{"compound": "aqueous [Co(NH3)2(H2O)4]³⁺", "system": "octahedral, singlet", "method": "B3LYP-D4/C-PCM with no outer waters", "O–H bond length for the most positively charged H [Å]": 0.976, "E_ZPE [kJ/mol]": 490.5, "CN of Co": 6}
{"compound": "Ga(C3H4N2)(H2O)5³⁺ (aq)", "system": "octahedral, singlet, ligand bound by 1 ring N, protonated at ring N; ligand, in any protonation state: imidazole", "method": "B3LYP-D4/C-PCM with no outer waters", "O–H bond length for the most positively charged H [Å]": 0.974, "E_ZPE [kJ/mol]": 527.5, "CN of Ga": 6}
{"compound": "aqueous [Nb(C6H5O7)(OH)3]⁻", "system": "distorted octahedral, singlet, ligand bound by 1 alcohol O and 2 carboxyl O, protonated at carboxyl O; ligand, in any protonation state: citrate", "method": "B3LYP-D4/C-PCM with no outer waters", "O–H bond length for the most positively charged H [Å]": 0.970, "E_ZPE [kJ/mol]": 410.9, "CN of Nb": 6}
{"compound": "[TaOF(OH)4]2− in water", "system": "octahedrally coordinated, singlet spin state", "method": "B3LYP-D4/C-PCM with no outer waters", "O–H bond length for the most positively charged H [Å]": 0.967, "E_ZPE [kJ/mol]": 141.5, "CN of Ta": 6}
{"compound": "[AsCl2(OH)2]⁻ dissolved in water", "system": "sawhorse geometry, spin singlet", "method": "B3LYP-D4/C-PCM with no outer waters", "O–H bond length for the most positively charged H [Å]": 0.975, "E_ZPE [kJ/mol]": 74.1, "CN of As": 4}
{"compound": "[OsO4(OH)2]2− in water", "system": "S = 0 state in a distorted octahedral environment", "method": "B3LYP-D4/C-PCM with no outer waters", "O–H bond length for the most positively charged H [Å]": 0.968, "E_ZPE [kJ/mol]": 100.4, "CN of Os": 6}
{"compound": "[Hf(HO2)2(O2)(OH)2]2− in water", "system": "distorted pentagonal bipyramidal, singlet, ligand bound by 4 O and 1 OH, protonated at O and coordinated O; ligand, in any protonation state: peroxide", "method": "B3LYP-D4/C-PCM with no outer waters", "O–H bond length for the most positively charged H [Å]": 0.975, "E_ZPE [kJ/mol]": 163.0, "CN of Hf": 7}
{"compound": "[Ca(H3SiO4)(H2O)6]⁺ in aqueous solution", "system": "pentagonal bipyramidal, singlet, ligand bound by 1 O, protonated at O ×3; ligand, in any protonation state: silicate", "method": "B3LYP-D4/C-PCM with no outer waters", "O–H bond length for the most positively charged H [Å]": 0.969, "E_ZPE [kJ/mol]": 499.8, "CN of Ca": 7}
{"compound": "[Ge(C2O4)2(H2O)2] dissolved in water", "system": "octahedral, singlet, ligand bound by 4 carboxyl O; ligand, in any protonation state: oxalate", "method": "B3LYP-D4/C-PCM with no outer waters", "O–H bond length for the most positively charged H [Å]": 0.977, "E_ZPE [kJ/mol]": 278.4, "CN of Ge": 6}
{"compound": "[Zn(CN)(H2O)5]⁺ in aqueous solution", "system": "octahedral, singlet, ligand bound by 1 C; ligand, in any protonation state: cyanide", "method": "B3LYP-D4/C-PCM with no outer waters", "O–H bond length for the most positively charged H [Å]": 0.971, "E_ZPE [kJ/mol]": 337.4, "CN of Zn": 6}
{"compound": "[As(C2H3O2)(OH)2] dissolved in water", "system": "trigonal pyramidal, singlet, ligand bound by 1 carboxyl O; ligand, in any protonation state: acetate", "method": "B3LYP-D4/C-PCM with no outer waters", "O–H bond length for the most positively charged H [Å]": 0.973, "E_ZPE [kJ/mol]": 203.8, "CN of As": 3}
{"compound": "[AsCl2(OH)] dissolved in water", "system": "TPY-3 geometry, singlet spin state", "method": "B3LYP-D4/C-PCM with no outer waters", "O–H bond length for the most positively charged H [Å]": 0.976, "E_ZPE [kJ/mol]": 40.7, "CN of As": 3}
{"compound": "aqueous [MoO2F3(OH)]²⁻", "system": "distorted octahedral, singlet", "method": "B3LYP-D4/C-PCM with no outer waters", "O–H bond length for the most positively charged H [Å]": 0.970, "E_ZPE [kJ/mol]": 63.7, "CN of Mo": 6}
{"compound": "aqueous [Al(HSO4)(H2O)5]²⁺", "system": "octahedral, singlet, ligand bound by 1 sulfuryl O, protonated at sulfuryl O; ligand, in any protonation state: sulfate", "method": "B3LYP-D4/C-PCM with no outer waters", "O–H bond length for the most positively charged H [Å]": 0.973, "E_ZPE [kJ/mol]": 414.8, "CN of Al": 6}
{"compound": "Ga(C2H4N4)(H2O)5³⁺ (aq)", "system": "octahedral, singlet, ligand bound by 1 ring N, protonated at ring N; ligand, in any protonation state: 3-amino-1,2,4-triazole", "method": "B3LYP-D4/C-PCM with no outer waters", "O–H bond length for the most positively charged H [Å]": 0.974, "E_ZPE [kJ/mol]": 543.6, "CN of Ga": 6}
{"compound": "aqueous [Co(H2PO4)(H2O)5]²⁺ ion", "system": "octahedral, singlet, ligand bound by 1 phosphoryl O, protonated at phosphoryl O ×2; ligand, in any protonation state: phosphate", "method": "B3LYP-D4/C-PCM with no outer waters", "O–H bond length for the most positively charged H [Å]": 0.976, "E_ZPE [kJ/mol]": 447.1, "CN of Co": 6}
{"compound": "[GeF3(OH)(H2O)2] dissolved in water", "system": "octahedrally coordinated, singlet spin state", "method": "B3LYP-D4/C-PCM with no outer waters", "O–H bond length for the most positively charged H [Å]": 0.975, "E_ZPE [kJ/mol]": 185.3, "CN of Ge": 6}
{"compound": "[CrF(OH)3(H2O)2]⁻ dissolved in water", "system": "oct., spin mult. 4", "method": "B3LYP-D4/C-PCM with no outer waters", "O–H bond length for the most positively charged H [Å]": 0.971, "E_ZPE [kJ/mol]": 233.7, "CN of Cr": 6}
{"compound": "aqueous [Ta(OH)3(H2O)3]²⁺ ion", "system": "S = 0 state in a distorted octahedral environment", "method": "B3LYP-D4/C-PCM with no outer waters", "O–H bond length for the most positively charged H [Å]": 0.973, "E_ZPE [kJ/mol]": 291.9, "CN of Ta": 6}
{"compound": "[CdCl2(OH)(H2O)2]⁻ dissolved in water", "system": "trig. bipyramidal, 2S + 1 = 1", "method": "B3LYP-D4/C-PCM with no outer waters", "O–H bond length for the most positively charged H [Å]": 0.971, "E_ZPE [kJ/mol]": 156.2, "CN of Cd": 5}
{"compound": "[Cu(C2H5O7P2)(OH)(H2O)2]2− in water", "system": "square pyramidal, doublet, ligand bound by 2 phosphoryl O, protonated at alcohol O and phosphoryl O; ligand, in any protonation state: 1-hydroxyethane-1,1-diphosphonate", "method": "B3LYP-D4/C-PCM with no outer waters", "O–H bond length for the most positively charged H [Å]": 0.971, "E_ZPE [kJ/mol]": 414.3, "CN of Cu": 5}
{"compound": "aqueous [Zn(C6H5N3)(H2O)5]²⁺ ion", "system": "octahedral, singlet, ligand bound by 1 ring N, protonated at ring N; ligand, in any protonation state: benzotriazole", "method": "B3LYP-D4/C-PCM with no outer waters", "O–H bond length for the most positively charged H [Å]": 0.971, "E_ZPE [kJ/mol]": 606.2, "CN of Zn": 6}
{"compound": "aqueous [Pb(HO2)(H2O)4]⁺", "system": "roughly square pyramidal, singlet, ligand bound by 1 O, protonated at O; ligand, in any protonation state: peroxide", "method": "B3LYP-D4/C-PCM with no outer waters", "O–H bond length for the most positively charged H [Å]": 0.971, "E_ZPE [kJ/mol]": 292.3, "CN of Pb": 5}
{"compound": "[Fe(C4H4O5)(H2O)4]⁺ in aqueous solution", "system": "octahedral, sextet, ligand bound by 1 alcohol O and 1 carboxyl O, protonated at carboxyl O; ligand, in any protonation state: L-malate", "method": "B3LYP-D4/C-PCM with no outer waters", "O–H bond length for the most positively charged H [Å]": 0.972, "E_ZPE [kJ/mol]": 489.4, "CN of Fe": 6}